Calculated properties

compound & symmetry & system & method & remark & result \\
\hline
substitutional Zn on one Si site 0.4 Å below the Si-terminated NbSi₂(101̄2) surface & - & - & r2SCAN+rVV10 on rescaled rev-vdW-DF2 geometries & the same calculation in rev-vdW-DF2 missed its lab check on pure metals & formation energy of substitutional Zn on the Si site (referenced to the elemental solids) 0.84 eV; energy change on moving the impurity to this site from an equivalent site 4.1 Å below the surface -0.31 eV \\
In-Ga-Zn oxide (amorphous, 3:1:1 metal atomic ratio) & - & O atom (neighbours Ga at 1.86 Å (which has 4 O), Zn at 1.96 Å (3 O), Zn at 2.08 Å (4 O), In at 2.16 Å (5 O); 2.44 Å from the defect) at an O vacancy holding two H (charge 0; as two H on metals; the missing O was bonded to 2 In and 2 Zn; nearest metals Zn at 1.9 Å, In at 2.2 Å, Zn at 2.5 Å, In at 2.5 Å and Zn at 3.0 Å) & r2SCAN & such values missed their lab check; a learned potential made the glass & ¹⁷O NMR quadrupolar coupling parameter C_Q 2.74 MHz; quadrupolar asymmetry parameter ηQ 0.20 \\
amorphous HfO₂ bearing 6.7 OH groups per square nanometer & - & F atom (bonded to C; one of 3 alike) of intact adsorbed CF3COOH, adsorbed at an areal density of 0.84/nm² & PBEsol ΔSCF on r2SCAN+rVV10 geometries & not checked against measurements; one small patch, and a learned potential made the glass; at best metastable, as a reacted form is lower; a bond of the surface opens & F 1s binding energy minus that of F bonded to C in gaseous CF₃COOH -2.03 eV \\
gaseous tetrakis(diethylamido)titanium (Ti(NEt2)4) & - & Ti atom (bonded to 4 N), isolated molecule & r2SCAN ΔSCF on r2SCAN+rVV10 geometries & less sure for a transition metal in a compound & XPS chemical shift of Ti 2p3/2 vs. Ti bonded to 4 Cl in TiCl₄(g) -4.58 eV; Ti 2p3/2 BE shift, initial-state part (reference: Ti bonded to 4 Cl in gas-phase TiCl₄) -3.92 eV; Ti 2p3/2 BE shift due to final-state effects, referenced to Ti with 4 bonded Cl neighbors in TiCl₄ vapor -0.66 eV \\
bare Mo(110) surface & - & Si atom (in SiH3; bonded to 3 H, and to 3 Mo of the surface) of the adsorbed product of the step SiH4 → SiH3* + H*, adsorbed at an areal density of 0.89/nm² & r2SCAN+rVV10 & the product may have lower forms & shortest Si–H bond 1.48 Å; maximum Si–H bond length 1.71 Å; shortest adsorbate–surface Si–Mo distance 2.52 Å; distance from Si to the farthest surface Mo atom bonded to it 2.55 Å; height along the surface normal, measured from the adsorbate-free slab's topmost heavy atom 1.9 Å \\
gas-phase dissociative ionization e⁻ + BCl2(SMe) → BCl2⁺ + SMe + 2 e⁻ & - & - & ωB97M-V//ωB97X-D3(BJ) & not checked against measurements & reaction threshold energy from thermochemistry at 0 K 11.69 eV \\
anatase TiO₂ co-doped with 1 Y substituting for Ti and 1 interstitial H per 16 formula units & - & most stable configuration found, stress-free, Pm symmetry & r2SCAN+rVV10 & not checked against measurements & calculated VBM–CBM gap 2.6 eV \\
(111)-oriented bixbyite Y₂O₃ with a clean surface & - & reaction Y* + BCl3(g) → [1 B in Y's place]* + YCl3(g) at a top Y atom (originally bonded to 5 O), in-plane supercell area: 1.94 nm2 & r2SCAN+rVV10 & not checked against measurements & reaction energy ΔE of the surface conversion 0.80 eV \\
amorphous SiO₂ with 4.1 OH groups per square nanometer & - & reaction O-H* + (O)2WCl3* → (O)3WCl2* + HCl (later ligand exchange; following O-H* + WCl5 → O-WCl4* + HCl and then O-H* + O-WCl4* → (O)2WCl3* + HCl; the grafted W is bonded to two O of the surface), 1.45 nm² simulation cell & RPBE//r2SCAN+rVV10 & not checked against measurements; one patch of a glass that a learned potential made & E_rxn to the isolated products, best site sampled 0.76 eV \\
the reaction CH3CH(O)CHN(CH2)CH2* → CH3CHCHN(CH2)CH2* + O* on Si-terminated NiSi2(111) & - & - & harmonic transition-state theory on rev-vdW-DF2 & this method missed its lab check on barriers & log10 kf(200 °C) in s⁻¹ 2.9; log10 kf(300 °C) in s⁻¹ 4.8; log10 kf(400 °C) in s⁻¹ 6.2 \\
monoclinic zirconium oxide & - & N-on-O substitution (N_O), charge +2, spin 1/2, on the O site with 3 Zr at a mean 2.09 Å, about C1 symmetry, nucleus: O with 3 Zr at 2.07 to 2.18 Å, 2.63 Å from the atom with the most spin & DD-PBE0 on HSE06 geometries & - & isotropic ¹⁷O HFCC -4.63 MHz; A_dip(¹⁷O) (A∥ = A_iso + 2A_dip) -4.90 MHz; Voronoi spin population of the atom 0.030 electrons \\
a shorted capacitor of polar (Pca21) Hf0.5Zr0.5O2 (001) between Mo(110) electrodes & - & 8 cation planes thick, ordered alloy, bcc Mo strained to fit the film, abrupt single-domain model, polarization counted from cubic fluorite, with Y in place of all the outermost cations and 1/2 O removed for each outermost cation at its top interface, polarized toward the top interface & r2SCAN+rVV10 & the same calculation in HSE06 missed its lab check & electron Schottky barrier height with polarization pointing away from the interface 1.48 eV; electron Schottky barrier height with polarization pointing toward the interface 0.86 eV; hole Schottky barrier height with polarization pointing away from the interface 3.10 eV; Schottky barrier for holes ΦBp (P toward the contact) 3.72 eV \\
Ru₂Al₃ & I4/mmm & Cl at a vacancy trap on the Al sublattice, minimum-energy Al position, Cl coordination: 4 Ru + 5 Al & r2SCAN & - & smallest ħω of the three localized Cl modes in a rigid host lattice 36 meV; Cl LVM energy (middle of 3 modes, fixed host) 39 meV; vibrational quantum hν of Cl in a rigid host (stiffest of three modes) 39 meV \\
clean TiN(100) & - & reaction CoCp(CO)2 → Co(CO)2* + C5H5* (CoCp(CO)2 = dicarbonyl(cyclopentadienyl)cobalt), A = 1.16 nm², P = 10 Pa & transition-state theory on optB88-vdW//r2SCAN+rVV10 & r2SCAN+rVV10 missed its lab check on sticking probabilities; a higher saddle may lie on the way; a lower path may exist; the adsorbed molecule has a nearly broken bond; the product can fall back, so it assumes a further step that takes 1 s; the saddle may be that of another motion & log10(net TOF / s⁻¹) at 150 °C, without competing reactions -11.9; log10(net TOF / s⁻¹) at 250 °C, without competing reactions -9.6; log10(net TOF / s⁻¹) at 350 °C, without competing reactions -8.1; log10(net TOF / s⁻¹) at 450 °C, without competing reactions -7.0 \\
amorphous Si3N4 & - & reaction Si-N + HF → Si-F + H-N of one molecule with one Si-N bond, at one 1.74 Å bond picked as typical, with the attacked Si bonded to 4 N, and the leaving N to 3 Si at angles of 109° and 130° to the bond, before the molecule comes & r2SCAN+rVV10 & a learned potential made the glass & net atomic charge on the attacked Si (Bader) 3.10 e; net atomic charge of the leaving N from Bader analysis -2.32 e \\
Ta_W with an adjacent Se vacancy in freestanding single-layer 2H-WSe₂ & - & - & HSE06 & such sites, shapes and spins missed their lab check & total magnetic moment (spin only) in charge state -1 0.0 μ_B; shortest Ta–Se interatomic distance at charge -1 2.55 Å; QB(Ta) at q = -1 1.52 e \\
amorphous GaZnO_x (Ga/Zn = 1/2) & - & Zn atom (bonded to 5 O at 1.94 to 2.45 Å), defect-free quenched configuration #1 & r2SCAN & such values missed their lab check; a learned potential made the glass & ⁶⁷Zn NMR quadrupolar coupling parameter C_Q -13.7 MHz; quadrupolar asymmetry parameter ηQ 0.58 \\
In-Ga-Zn oxide (amorphous, 5:1:6 metal atomic ratio) & - & In atom (bonded to 6 O; 2.71 Å from the defect) at interstitial H (charge +1; as a hydroxyl; nearest metals Zn at 2.3 Å, Zn at 2.5 Å, In at 2.5 Å, In at 2.7 Å and In at 2.9 Å) & r2SCAN & such values missed their lab check, which had only other elements; a learned potential made the glass & ¹¹⁵In C_Q 159 MHz; quadrupolar asymmetry parameter ηQ 0.63 \\
surface reaction CH₂C(C)C(C)CH₂O_ads → CH₂C(C)C(C)CH₂_ads + O_ads on Ru(0001) with 11.8 × 10¹⁴ cm⁻² of preadsorbed O & - & periodic surface cell of 1.02 square nanometres & harmonic transition-state theory on r2SCAN+rVV10//rev-vdW-DF2 & the same calculation in rev-vdW-DF2 missed its lab check on clean surfaces' barriers & log10 kf(200 °C) in s⁻¹ 4.9; log10 kf(300 °C) in s⁻¹ 6.4; log10 kf(400 °C) in s⁻¹ 7.4; log10 kb (s⁻¹ per site, unit coverages) at 300 °C -1.8 \\
isolated neutral F–Ta atom pair & - & spin-polarized (unrestricted), lowest state found & scalar-relativistic PBE0 & unlike r2SCAN's & 2M_S at R = 1.5 Å 2 \\
substitutional nitrogen impurity (N_O) in amorphous In-Ga-Zn-O of composition In:Ga:Zn = 1:2:1 & - & Fermi level at Ec, reference states 1/2 N₂ and 1/2 O₂, first shell of the O site before defect formation: Zn 1.99 Å, In 2.16 Å, Ga 2.18 Å, In 2.23 Å & HSE06 & a learned potential made the glass; not checked against measurements, and a related check on crystals missed; a single hole may be bound too weakly; one site in one model & energy required to form the defect in charge state 0 4.53 eV \\
adsorbed HBr on the Al-terminated γ-TiAl(110) surface & - & - & rev-vdW-DF2 & this method missed its lab check & chemisorption or physisorption energy (negative if bound) -0.29 eV \\
hawleyite (cadmium(II) sulfide) & - & Li-on-Cd substitution (Li_Cd) & HSE06 & not checked against measurements & most positive stable charge state 1 e; minimum stable charge q_min -1 e \\
aqueous [MoO(OH)3(H2O)] & - & distorted trigonal bipyramidal, doublet & B3LYP-D4/C-PCM with no outer waters & - & bond distance d(O–H) for the H with the most positive atomic charge 0.973 Å; zero-point energy correction 178.0 kJ/mol; co-ordination number of the molybdenum centre 5 \\